Calculated properties

Calculations on ordered Hf0.75Ti0.25N (P2_1/m) (+2.4% biaxial strain in the (100) plane) with DFT (r2SCAN) yield a V/N of 11 Å³/atom. With DFT (PBEsol), we obtain for AlCoMnNb (F-43m) (remark: doubtful: the gap is so narrow that the bands may be crossed or inverted) a computed minimum direct band gap of 0.103 eV. Calculations on WRuCN (P6_3mc) with DFT (PBEsol) yield an enthalpy of formation of 0.2 eV/atom. Calculations on B2NAs (C2/m) (-2% biaxial strain in the (001) plane) with rVV10 yield an a-axis lattice constant of 12.85 Å, a lattice constant b of 2.609 Å, a lattice constant c of 5.415 Å, a theoretical density of 4.220 g/cm3, a ⟨dNN⟩ of 1.637 Å and a shortest center-to-vertex distance in the N coordination polyhedron of 1.446 Å. Calculations on ordered CdS0.5Se0.5 (R-3m) with AM05 yield a V/N of 21 Å³/atom. With PET-OMAD-S+D3(BJ) (machine-learned potential), we obtain for ZrHfSSe3 (P3m1) (+1.5% biaxial strain in the (0001) plane) an E_strain of 4.108 meV per atom and a mean in-plane stress σ∥ (positive = tensile) of 1.946 GPa. Calculations on Al4NiRhMo2 (R-3m) with DFT (LDA) yield an enthalpy of formation of -0.3 eV/atom. With MACE-MPA-0 (machine-learned potential), we obtain for pyrite FeS2 (Pa-3) a lowest Γ-point phonon frequency excluding acoustic modes (imaginary reported as negative) of 188.8 1/cm. With hybrid DFT (HSE06), we obtain for a sheet of ScSbSeTe2 (-1% uniaxial strain along a shortest lattice vector) (remark: doubtful: the k-points may have missed a band edge, or a crossing of bands) an ionization potential (IP) of 6.2 eV. With SevenNet-l3i5 (machine-learned potential), we obtain for SnCuCaO4 (I4mm) (remark: without LO-TO splitting) a highest optical phonon frequency at Γ of 650 1/cm. Calculations on CuLi2Sn (Fm-3m) with LAK (remark: doubtful: it includes the strain energy of another functional's geometry) yield an enthalpy of formation of -0.1 eV/atom. Calculations on NiRu3Si8 (R-3m) with DFT (PBE) yield an enthalpy of formation of -0.3 eV/atom. Calculations on zinc-blende GaN (F-43m) with GW (G0W0 from PBE) yield a computed minimum direct band gap of 2.884 eV. In the lab, it shows a band gap of 3.3 eV (zincblende, 0 K, direct). With PET-OMAD-S (machine-learned potential), we obtain for ordered Zr0.5Ti0.5O2 (Cmmm) (-1.6% biaxial strain in the (100) plane) an E_strain of 9.759 meV per atom and a mean in-plane stress σ∥ (positive = tensile) of -8.761 GPa. With HSE06@PBE, we obtain for Al4Ga4P3As5 (Pm) (+0.8% uniaxial strain along [010]) a computed minimum direct band gap of 1.770 eV. Calculations on an isolated sheet of ordered InSe0.75S0.25 (+1.6% biaxial strain in its plane) with HSE06@PBE yield a computed minimum direct band gap of 2.046 eV.